First-principles data

Calculations on a substitutional Ag impurity at the Pt site (AgPt) (4-fold site) in Al4Ca2PdPt3 (space group P-4m2, tetragonal) (1/12 substitution) with r2SCAN+SOC (remark: doubtful: it includes the strain energy of another functional's geometry) yield a substitution energy of 2.03 eV. With PBEsol, we obtain for a substitutional Pb impurity at the Bi site (PbBi) in BiPd5Se (space group P4/mmm, tetragonal) (1/4 substitution) a substitution energy of -0.03 eV. With vdW-DF3-opt1, we obtain for a substitutional Sb impurity at the Ge site (SbGe) (site 2 of 5) in C9Ge5Si2 (space group P1, triclinic) (1/15 substitution) (remark: doubtful: it includes the strain energy of another functional's geometry) a substitution energy of 1.49 eV. With r2SCAN, we obtain for a substitutional Ca impurity at the Sr site (CaSr) (16-fold site) in Ag11Sr3 (space group C2/m, monoclinic) (1/6 substitution) a substitution energy of 0.05 eV.